Calculated properties

formula; case; theory; remark; result
the gas-phase dissociative electron attachment e⁻ + GeHF3 → GeF3⁻ + H; -; ωB97M-V//ωB97X-D3(BJ); not checked against measurements; thermochemical threshold energy at 0 K -0.24 eV
hydrogen-passivated silicon (001) 2×1 surface having SB steps with rebonded edge atoms; reaction H* + H* → H2(g) (recombinative desorption) at the two atoms of the upper terrace's last dimer (Si-H and Si-H), surface cell area 4.73 nm²; rev-vdW-DF2//r²SCAN+rVV10; "not checked against measurements; a bare dimer is flat rather than buckled in some state"; "reaction energy (to the separated products) 1.89 eV; reaction energy (to the adsorbed products, before desorption) 1.83 eV; desorption energy of the gaseous product 0.06 eV"